With r²SCAN, we obtain for SrZnHgAl₂ in Cmcm, no. 63 a density of states within about 0.4 eV of the Fermi level of 0.342 states/eV per atom, a highest zone-centre vibration of the computed cell of 258.4 cm⁻¹ and an energy of mixing from SrZn2Al2 and SrHg2Al2 in the I4/mmm structure of -11.25 meV/atom. Calculations on Al₆BSb₇ in R3m, no. 160 with optB86b-vdW yield a density of states within about 0.4 eV of the Fermi level of 0.062 states/eV per atom. Calculations on YAuLi in Cm, no. 8 with GGA-PBEsol yield a density of states within about 0.4 eV of the Fermi level of 0.723 states/eV per atom and a highest zone-centre vibration of the computed cell of 417.3 cm⁻¹. Calculations on Nb2Mo in P4/mmm with LDA (VWN) yield a density of states within about 0.4 eV of the Fermi level of 0.964 states/eV per atom. With AM05, we obtain for Ta₂NbRu in P4/mmm, no. 123 a density of states within about 0.4 eV of the Fermi level of 0.571 states/eV per atom. Calculations on PdPtAg₂ in F222, no. 22 with r²SCAN+D3(BJ) yield a density of states within about 0.4 eV of the Fermi level of 0.653 states/eV per atom and an energy of mixing from PdAg and PtAg in the I41/amd structure of 0.099 meV/atom. Calculations on Ir₂PdIn₃ in P4/mmm, no. 123 with r²SCAN yield a density of states within about 0.4 eV of the Fermi level of 0.261 states/eV per atom and a highest zone-centre vibration of the computed cell of 192.7 cm⁻¹. With HISS, we obtain for WMoAl₁₀ in P312, no. 149 a density of states within about 0.4 eV of the Fermi level of 0.132 states/eV per atom. Calculations on Ce₂Co₂Si₃Ge₃ in C2, no. 5 with r²SCAN+rVV10 yield a density of states within about 0.4 eV of the Fermi level of 1.384 states/eV per atom and an energy of mixing from CeCoGe3 and CeCoSi3 in the I4mm structure of 5.446 meV/atom. Calculations on CuV₂O₄ in Fd3̄m, no. 227 with DFT-LDA (remark: not the ground state) yield a density of states within about 0.4 eV of the Fermi level of 0.804 states/eV per atom, a spin polarisation near the Fermi level of 69.82 % and a largest spin moment on one atom of 1.478 μB. With MS1, we obtain for Au₄In₂Sn₃BiSb₂ in I4̄2m, no. 121 a density of states within about 0.4 eV of the Fermi level of 0.405 states/eV per atom. Calculations on Cu₃Au₂Sn in C2/m, no. 12 with r²SCAN yield a density of states within about 0.4 eV of the Fermi level of 0.289 states/eV per atom. With r²SCAN+D3(BJ)+SOC, we obtain for HfSn₃S₆Te₂ in P3m1, no. 156 a density of states within about 0.4 eV of the Fermi level of 0.172 states/eV per atom. Calculations on PbMgSnHgTe₄ in P2/m, no. 10 with DFT-LDA yield a density of states within about 0.4 eV of the Fermi level of 0.305 states/eV per atom. Calculations on YNi₂Si₂ in I4/mmm, no. 139 with r²SCAN yield a density of states within about 0.4 eV of the Fermi level of 0.627 states/eV per atom and a highest zone-centre vibration of the computed cell of 392.3 cm⁻¹. Calculations on Mg₂CdSc₆Ga₃ in Cmmm, no. 65 with HSE yield a density of states within about 0.4 eV of the Fermi level of 0.489 states/eV per atom. Calculations on TaNbCo10 in C2/m with r²SCAN+rVV10 yield a density of states within about 0.4 eV of the Fermi level of 0.740 states/eV per atom, a spin polarisation near the Fermi level of -52.45 %, a largest spin moment on one atom of 1.744 μB and an energy of mixing from TaCo5 and NbCo5 in the Cmmm structure of 0.154 meV/atom. Calculations on Mg₃ZnGe₈ in R3̄m, no. 166 with AM05 yield a density of states within about 0.4 eV of the Fermi level of 0.260 states/eV per atom. Calculations on FeSi in R-3m with rSCAN yield a density of states within about 0.4 eV of the Fermi level of 0.487 states/eV per atom. With GGA-PBEsol, we obtain for BaCdPt₂In in F222, no. 22 a density of states within about 0.4 eV of the Fermi level of 0.486 states/eV per atom and a highest zone-centre vibration of the computed cell of 165.5 cm⁻¹. With rev-vdW-DF2, we obtain for Nb₂Ag in C2/m, no. 12 a density of states within about 0.4 eV of the Fermi level of 0.701 states/eV per atom. With r²SCAN, we obtain for Pb3W2N6 in I4/mmm a density of states within about 0.4 eV of the Fermi level of 0.085 states/eV per atom, an elastic constant C11 of 140.7 GPa, an elastic constant C12 of 155.3 GPa, an elastic constant C13 of 43.50 GPa, an elastic constant C33 of 110.8 GPa and an elastic constant C44 of -2.32 GPa. Calculations on Sr₃Ca₃CoCu₂Al₃ in Cm, no. 8 (pressurized to 2 GPa) with HSE yield a density of states within about 0.4 eV of the Fermi level of 0.692 states/eV per atom. Calculations on Ti₇NbC₄ in R3m, no. 160 with DFT-LDA yield a density of states within about 0.4 eV of the Fermi level of 0.573 states/eV per atom.